a single Au adatom on bare InP(110) (unreacted with the surface) was studied in r2SCAN+rVV10 (remark: this method missed its lab check), where its binding energy relative to the free atom (positive = bound) equals 2.62 eV. Within GGA-PBEsol, polar orthorhombic (Pca21) Hf0.5Zr0.5O2 with Al on 6.25% of the cation sites and F on 3.12% of the anion sites (stress-free, one quasi-random Hf15Zr15Al2O62F2 cell, lowest unconstrained path found for polarization reversal in 32 formula units) (remark: not checked against measurements) is found to have a polarisation switching barrier of 44.7 meV per formula unit. The reaction O-H* + MgCp2 → O-Mg(C5H5)* + CpH (first ligand exchange) on hydroxylated anatase TiO2(001) (4.7 terminal OH nm⁻²) (surface supercell of 1.28 nm²) was studied in HSE06-D3(BJ)//r2SCAN+rVV10 (remark: r2SCAN+rVV10 missed its lab check on barriers; the path ends above the lowest product, and the step's own rise may be far lower), where its ΔE‡_overall, largest rise from any state to a subsequent one, desorption step included equals 0.45 eV. Within HSE, the complex formed by cadmium incorporated on the gallium sublattice and iron incorporated on the gallium sublattice in GaN (charge -1, spin 5/2, about Cs symmetry, nucleus: N with 1 Fe at 1.90 Å, 2 Ga at 1.90 Å and 1 Cd at 2.19 Å, 1.9 Å from the atom with the most spin) is found to have a principal component of A(¹⁴N) with the smallest absolute value of 4.63 MHz, a nitrogen-14 hyperfine interaction tensor eigenvalue with the middle absolute value of 6.00 MHz, a principal ¹⁴N hyperfine coupling constant of largest magnitude of 7.75 MHz and a core spin-polarisation contribution to the ¹⁴N Fermi contact term of -2.09 MHz. Within LAK on r2SCAN geometries, a Zn atom (bonded to 4 O; 3.40 Å from the defect) at an O vacancy with one H 2.2 Å away (charge -1; as H on metal; the missing O was bonded to 1 In and 3 Zn; the metals nearest to the vacant site are Zn at 1.6 Å, In at 1.9 Å, Zn at 2.1 Å, Zn at 2.2 Å and Zn at 3.2 Å) in amorphous In-Zn mixed oxide with a molar In-to-Zn ratio of 1:3 (remark: such values missed their lab check; a learned potential made the glass; the structure isn't a minimum in HSE06; it may ionize in a larger cell; metals trap two of the electrons, and in HSE06 such forms are almost never as stable as charge +1) is found to have a zinc-67 quadrupolar coupling C_Q of 14.8 MHz. the aqueous [Ga(C5H7O2)2(H2O)2]⁺ ion (octahedral, singlet, ligand bound by 4 carbonyl O; ligand, in any protonation state: acetylacetonate) was studied in ωB97M-V/SMD//B3LYP-D4 with no outer waters, where its IAO net charge q(Ga) equals 1.30 e, its mean intrinsic atomic orbital charge per acetylacetonate ligand equals -0.36 e, its mean IAO fragment charge per aquo ligand equals 0.21 e and its IAO partial charge of the most positively charged hydrogen atom equals 0.444 e. Within harmonic transition-state theory on optB88-vdW//rev-vdW-DF2, W(CH3)(CH)* dissociation into W(CH3)* and CH* on W(110) (remark: the same calculation in rev-vdW-DF2 missed its lab check on barriers) is found to have a log10 of the forward rate constant in s⁻¹ at 200 °C of 5.7, a log10 of the forward rate constant in s⁻¹ at 300 °C of 7.3, a log10 of the forward rate constant in s⁻¹ at 400 °C of 8.4 and a log10 of the backward rate constant in site⁻¹ s⁻¹ at 300 °C and unit coverages of 6.5. Within PBE0-D3(BJ)//ωB97X-D3(BJ), the reactant complex of the gas-phase abstraction Ru(acac)2(CO)2 + CH3 → Ru(CH3C(O)CHC(CH2)O)(acac)(CO)2 + CH4 (doublet; acac: acetylacetonate) (remark: not checked against measurements) is found to have an enthalpy at 298 K with respect to the infinitely separated reactants of -8.2 kJ mol⁻¹. Within ωB97X-D3(BJ), the product complex of the gas-phase ligand exchange Rh(EtCp)(cod) + AlH3 → RhH(cod) + AlH2(EtCp) (singlet; cod: 1,5-cyclooctadiene) is found to have a d(Al–C) for the bond formed by the reaction of 2.09 angstrom and a Mayer bond order of the new Al–C bond made by the reaction of 1.36. Interstitial Na at the core of the 30° Shockley partial dislocation with Si core atoms in SiC (F-43m) (Burgers vector 1/6⟨112⟩, line along ⟨110⟩, glide plane (111), core structure: glide set, with its core atoms paired along the line, one defect per 12.3 Å of line) was studied in HSE06 on r2SCAN geometries (remark: not checked against measurements), where its thermodynamically stable defect charge state at the core, midgap Fermi level equals 1 e and its thermodynamically stable defect charge state in bulk, midgap Fermi level equals 1 e. The band of the O-H stretch of weakly hydrogen-bonded OH bonded to Hf and two La (one mode per cell) at the reacting site after the step O-HfCl3* + H2O → O-HfCl2(OH)* + HCl (earlier: HfCl4 binds at O-H and loses Cl as HCl) on La2O3(0001) (hexagonal, hydroxylated, 10.0 OH/nm²) (simulation cell of 1.2 nm²) was studied in r2SCAN+rVV10 (remark: such values missed their lab check in r2SCAN+rVV10; one of several forms of this termination; the product may have lower forms; rough for a hydrogen-bonded group), where its 0→1 transition wavenumber (Morse oscillator estimate) equals 3521 cm⁻¹. Within LDA on r2SCAN+rVV10 geometries, (0001)-oriented wurtzite Al0.67Sc0.33N between shorted (110)-oriented molybdenum electrodes (8 cation planes thick, ordered alloy with zigzag chains of the rarer cation, bcc Mo strained to fit the film, single domain, with In in place of all the outermost cations at its top interface, at the bottom electrode) (remark: the same calculation in r2SCAN+rVV10 missed its lab check; an interface reacted; includes any change in the interface's bonding) is found to have a switching-induced shift of the electron injection barrier (P away from minus toward the electrode) of -0.42 eV. Within PBEsol (partly with r2SCAN force constants) + T-matrix and Boltzmann transport, sodium incorporated on the gallium sublattice in ZnInGaO4 (R3m) (ordered model, q = -2, n_def = 1×10²⁰ cm⁻³, without phonon-carrier scattering) (remark: the same calculation in r2SCAN missed its lab check on dopants that give free carriers; the defect's scattering is probably a little low; the real, disordered material conducts heat much less well) is found to have a κL ∥ c at 300 K of 14.6 W/mK. Within r2SCAN-D4//ωB97X-D3(BJ), the gas-phase protolysis RuF5 + CH3CH2OH → Ru(CH3CH2O)F4 + HF (remark: the same calculation in ωB97M-V missed its lab check on transition metals' reaction enthalpies) is found to have a molar reaction enthalpy ΔrH at T = 298 K of -73.8 kJ mol⁻¹. An F atom (bonded to Ti of the surface; one of 3 alike) of reacted hexafluorobutadiene (split into C4F3 (on Si and Ti) and 3 × F (on Ti)) on bare C54-TiSi2(001) (coverage 0.64 per nm²) was studied in RPBE ΔSCF on r2SCAN+rVV10 geometries (remark: not checked against measurements; the thin slab distorts; the surface is metastable, as it has a lower form; other products may be lower), where its ΔEB(F 1s) + Φ(adsorbate-free surface), relative to the average over 6 F bonded to C in gaseous C4F6 equals -7.06 eV. an O vacancy with added NH near the interface of amorphous SiO2 on amorphous InGaZnO4 (model 2) (3.2 Å into the amorphous InGaZnO4 from interface 1) was studied in TASK (remark: one site in one model; one charge is only metastable; the glass itself may hold the carrier; the passivant doesn't stay bonded at the defect; the defect moves or rebonds away from this site; includes a wider rearrangement of the stack; the same calculation in HSE06 missed its lab check), where its +2/+1 trap level above the valence band edge of amorphous InGaZnO4 equals -0.15 eV and its +2/0 trap level above the valence band edge of amorphous InGaZnO4 equals -0.11 eV.